First-principles data

optB86b-vdW run on BiRuO3 in R3c finished: near-Fermi-level density of states (DOS, window half-width ≈ 0.2 eV) = 0.694 states/eV per atom
r²SCAN run on In2Al2N3P in Pmm2, +0.75% biaxial strain in the (001) plane finished: length of lattice vector a = 3.451 Å, b-axis lattice constant = 3.561 Å, unit cell dimension c = 9.749 Å, ρ_calc = 4.944 g cm⁻³, average nearest-neighbor distance = 2.054 Å, minimum first-shell distance around N = 1.939 Å
r²SCAN run on SnGeSb2Te5 in Cm, +2% uniaxial strain along [001] finished: cell volume per atom = 34 Å³/atom
HSE06 run on Tl2Ga2SeTe3 in Fmm2, (100)-plane biaxial strain: +2% finished: calculated VBM–CBM gap = 0.8 eV